First-principles data

LuMgAg (P-62m, hexagonal) by DFT (r2SCAN) -> formation energy -0.24 eV per atom
Y<sub>12</sub>Co<sub>6</sub>Cu (Im-3, cubic) by DFT (r2SCAN) -> formation energy -0.04 eV per atom
Ba2LaTaO6 (C2/m) by r2SCAN0 -> formation energy -3.42 eV per atom
In2SnS (I-42d) by r2SCAN+rVV10 -> formation energy -0.28 eV per atom
Y<sub>3</sub>Cu<sub>2</sub>Ga<sub>9</sub> (Immm, orthorhombic) by DFT (r2SCAN) -> formation energy -0.54 eV per atom
Cu3ZnV4O14 (P1) by r2SCAN+U -> formation energy -1.88 eV per atom
Tl<sub>2</sub>CdSnTe<sub>4</sub> (I-42m, tetragonal) by r2SCAN+rVV10 -> formation energy -0.38 eV per atom
TbBr (R-3m, rhombohedral) by r2SCAN+D4 -> formation energy -1.47 eV per atom